Calculated properties

| crystal | symmetry | case | theory | remark | result |
|---|---|---|---|---|---|
| W5MoTe12 | P-62m | temperature: 900, bands: hse06, carriers: electrons, doping: 19 | perturbation theory (r2SCAN) | - | AMSET input high-frequency relative permittivity 14.6 |
| Y2NiRh | Fm-3m | (331) surface, no spin | r²SCAN | - | surface energy per unit area 1.3 J/m2 |
| rhombohedral MgAg2Te2 | R-3m, #166 | (10-14) surface | r2SCAN+rVV10 | - | surface energy per unit area 0.5 J/m2 |
| rhombohedral Al3Y2Ge | R-3m, #166 | - | r²SCAN | - | E_f -0.6 eV per atom |
| Y4As3Se | Pm-3m | - | r²SCAN | - | E_f -1.9 eV per atom |
| orthorhombic ZnHg2Te2Se | Imm2, #44 | - | HSE06 with spin-orbit coupling | - | energy gap E_g from the HSE06 hybrid functional with spin–orbit interaction 0.17 eV; HSE06 spin-splitting energy ΔE at the VBM 4 meV; coefficient of the k-linear term in the valence-band-edge spin splitting calculated with HSE06 0.97 eV Å; Rashba-like share of the spin pattern at the top of the valence band (HSE06 hybrid functional) 86 %; HSE06 share of the spin texture along one axis near the VBM 85 %; HSE06-calculated overall uniaxial share of spin polarisation at the valence band edge 79 % |
| orthorhombic Bi2DyCsSe5 | Pnma, #62 | (001) surface | r2SCAN+rVV10 | - | surface energy per unit area 0.3 J/m2 |
| LiIn3GaP3TeS | Imm2 | - | HSE06 | - | calculated minimum direct band gap 1.19 eV |
| trigonal WV2O6 | P-31m, #162 | - | r2SCAN+U with independent particles and r2SCAN+U's gap, where absorption reaches 1 per μm | by direct transitions alone, 0.31 eV above the indirect gap | threshold energy hν for an absorption coefficient of 1 per micron 0.97 eV |
| monoclinic NiRb3O3 | P2_1/c, #14 | temperature: 300 | Boltzmann equation in r2SCAN+U | - | mean fractional linewidth ⟨Γ/ω⟩ at T = 300 K from the r2SCAN+U phonon Boltzmann equation 8.10 % |
| Lu3HfN4 | Pm-3m | - | r²SCAN | - | rms Fermi velocity 9.88 10⁵ m/s; plasma frequency ω_p along a 4.99 eV; intraband plasma frequency for b-axis polarisation 4.99 eV; Drude plasma frequency for E ∥ c 4.99 eV |
| cubic Zr3MgP4 | Pm-3m, #221 | - | r²SCAN | - | E_f -1.3 eV per atom |